DFT results

We ran PBEsol on Co at the Pd position in tetragonal PdPt6Ru (P4/mmm) (site fraction 1/4) and found that its density of states within about 0.4 eV of the Fermi level is 1.416 states/eV per atom, its spin polarisation near the Fermi level is -4.35 % and its largest spin moment on one atom is 1.998 μB.